Computed values

Compound & Symmetry & Theory & Result \\
\hline
C$_{10}$H$_{12}$N$_{2}$O$_{2}$ & P2$_{1}$, no. 4 & r²SCAN+rVV10 & formation energy -0.16 eV atom⁻¹ \\
Sm$_{2}$Rh$_{3}$Ge & R-3m, no. 166 & DFT-r2SCAN & bulk modulus 144 GPa \\
AgReO$_{2}$F$_{4}$ & P-42$_{1}$m, no. 113 & r²SCAN+rVV10 & electron effective mass in the ab plane 11 mₑ \\
CaLa$_{2}$CrO$_{6}$ & P-1, no. 2 & r²SCAN+U & rigidity modulus 45.2 GPa; E 123 GPa; Poisson's ratio (μ) 0.36; crystal density 5.88 g/cm^3; K 142 GPa; universal elastic anisotropy (A$_{U}$) 6.8 \\